- Cu2Al3 (space group P-3m1), interstitial Al: RPBE + dilute-defect thermodynamics (remark: not checked against measurements; defects are too plentiful for the dilute model) effective E_f of the defect in stoichiometric material at low T 1.11 eV